compound  space group  theory  tuned short-range Fock exchange fraction α [%]  ⟨r²⟩ − ⟨r⟩² of the Wannier function used for tuning [Å²]
monoclinic wolframite ScNbO4  -  an optimally tuned hybrid (PBE-based)  23.1  1.11
Zn2In2O5  R3m  an optimally tuned hybrid (PBE-based)  24.4  1.39